[PBEsol, with HSE06's band energies] NaHoSe2 in No. 166, carriers: electrons: m*_DOS (electrons, HSE06 bands) = 1.23 m_0